- orthorhombic Ba2Cu3O5 (Cmmm), neutral Cu vacancy defect (VCu) (site 2 of 2), 50-atom cell: DFT-r2SCAN density of states within about 0.4 eV of the Fermi level 0.262 states/eV per atom
- La2RuNi3 (R-3m): vdW-DF-cx density of states within about 0.4 eV of the Fermi level 0.842 states/eV per atom
- trigonal Mg3Y3IrAgCu (P3), neutral Ir on the Mg site (IrMg), 27-atom cell: HISS density of states within about 0.4 eV of the Fermi level 0.567 states/eV per atom
- hexagonal SrAs (P-6m2), neutral Sr vacancy defect (VSr) (site 2 of 2), 32-atom cell: DFT-PBEsol density of states within about 0.4 eV of the Fermi level 0.418 states/eV per atom
- Sc4PtCu2Al (R-3m), Ni substituting for Cu, 1 in 8: DFT-r2SCAN density of states within about 0.4 eV of the Fermi level 0.605 states/eV per atom
- tetragonal La2Ni2Ga (P4/mbm): DFT-PBEsol density of states within about 0.4 eV of the Fermi level 0.703 states/eV per atom
- Ta4AlC3 MAX phase, Pd on the Ta site (PdTa) (6-fold site), 12.5% Pd: DFT-PBEsol density of states within about 0.4 eV of the Fermi level 0.281 states/eV per atom
- tetragonal LaIr2SnGe (P4/nmm): optB88-vdW density of states within about 0.4 eV of the Fermi level 0.588 states/eV per atom
- triclinic LaAu10Ag2 (P-1): vdW-DF2 density of states within about 0.4 eV of the Fermi level 0.304 states/eV per atom
- orthorhombic Y2ZnAl3 (Fmmm), neutral Y vacancy defect (VY) (next to 8 Al, 2 Y and 4 Zn), 36-atom cell: DFT-r2SCAN density of states within about 0.4 eV of the Fermi level 0.463 states/eV per atom
- rhombohedral InBi2Te4 (R-3m): rVV10 density of states within about 0.4 eV of the Fermi level 0.355 states/eV per atom
- orthorhombic Hf3AlN (Cmcm), Pb on the Hf site (PbHf) (14-fold site), 1 in 18: DFT-HSE06 density of states within about 0.4 eV of the Fermi level 0.417 states/eV per atom